monoclinic HfO₂ (space group P2₁/c, no. 14), migration of the Si interstitial, path: the lowest for long-range travel within one plane, charge +4
functional: HSE06
remark: not checked against measurements
lowest eigenvalue of the saddle-point elastic dipole tensor relative to the orientation-averaged ground state (positive for lattice expansion): -19.3 eV
middle eigenvalue of ΔP = P_saddle − ⟨P_ground state⟩, with ⟨ ⟩ the average over orientations (positive for lattice expansion): 4.9 eV
largest principal value of the saddle-point elastic dipole tensor relative to the orientationally averaged ground-state dipole tensor (positive for lattice expansion): 18.2 eV